- Si2Cl6 adsorbed on Ni/Si-terminated NiSi(111) precovered with 0.6 iPr-dad per nm², 1.54 nm² cell, iPr-dad: 1,4-diisopropyl-1,4-diazabutadiene: rev-vdW-DF2 longest Cl-Si bond length within the adsorbate 2.06 Å, Si-Si bond length within the adsorbate 2.37 Å
- SiH2Cl2 adsorbed on Si-terminated NbSi2(10-12) precovered with 16.3 F per nm², 1.53 nm² cell: rev-vdW-DF2 (remark: the surface itself rearranges; the layer rearranges into a lower form than its reference; it may split as it lands; may include a further rebuilding of the surface) longest Cl-Si bond length within the adsorbate 2.04 Å, longest Si-H bond length within the adsorbate 1.53 Å